DFT results

Q: What does r2SCAN give for tetragonal CaIr₂Al₉ in I4₁/amd, tetragonal?
A: The Ir quadrupolar coupling constant CQ (absolute value) is 247 MHz and the highest Ir NQR frequency is 132 MHz.

Task: estimate the r2SCAN result for Ir-193 Mossbauer data on trigonal Ba₃Gd₂IrO₉ in P-3m1, trigonal.
Answer: Ir quadrupole splitting 0.23 mm/s, principal EFG component Vzz at the Ir site 1.52 ×10²¹ V/m² and electric field gradient asymmetry η at the iridium nucleus 0.00

Task: estimate the r2SCAN+rVV10 result for Au-197 Mossbauer data on tetragonal FrAuSe₂ in P4/mbm, tetragonal.
Answer: Au quadrupole splitting 2.19 mm/s, principal EFG component Vzz at the Au site 19.7 ×10²¹ V/m² and electric field gradient asymmetry η at the gold nucleus 0.53

Q: What does HSE06 + SOC give for electrons in WMo2Se4S2 in P3m1?
A: The peak relaxation-time-normalized power factor at 300 K with S at least 100 μV K⁻¹ in absolute value is 5.6 ×10¹⁰ W/(m K² s), the peak relaxation-time-normalized power factor at 600 K with S at least 100 μV K⁻¹ in absolute value is 11 ×10¹⁰ W/(m K² s) and the peak relaxation-time-normalized power factor at 900 K with S at least 100 μV K⁻¹ in absolute value is 21 ×10¹⁰ W/(m K² s).

Q: What does r2SCAN give for orthorhombic Sm₃DyHo₄ in Pmn2₁, orthorhombic?
A: The formation energy from the elements is 0.0 eV atom⁻¹.

Task: estimate the r2SCAN + SOC result for tetragonal Ba₅Hf₄S₁₃ in I4/mmm, tetragonal (remark: The undoped crystal's own electrons and holes change the coefficient by 10 μV/K or more up to 10¹⁹ per cm³ at 900 K, and the second set's often at heavier doping and lower temperature too. Those values hang on the gap, and on giving electrons and holes the same relaxation time. r2SCAN usually makes a gap too narrow. HSE06 gives these bands a gap of 1.37 eV).
Answer: undoped conductivity σ along lattice vector c divided by scattering time τ at 600 K 2.4e-05 ×10¹⁸ per Ω m s and undoped conductivity σ along lattice vector c divided by scattering time τ at 900 K 0.00074 ×10¹⁸ per Ω m s

Q: What does r2SCAN + SOC give for ZrOTe in P4/nmm (remark: The undoped crystal's own electrons and holes change the coefficient by 10 μV/K or more up to 10¹⁸ per cm³ at 600 K and up to 10¹⁹ at 900 K, and the second set's often at heavier doping and lower temperature too. Those values hang on the gap, and on giving electrons and holes the same relaxation time. r2SCAN usually makes a gap too narrow. HSE06 gives these bands a gap of 1.04 eV)?
A: The a-axis Seebeck coefficient αa (undoped, T = 300 K) is 490 μV K⁻¹ and the intrinsic Seebeck coefficient along the c axis at 300 K is 70 μV K⁻¹.

Task: estimate the r2SCAN shifted to the HSE06 gap result for tetragonal Ba₂PuHfN₄ in P4mm, tetragonal.
Answer: α_dir(589 nm) 14 per μm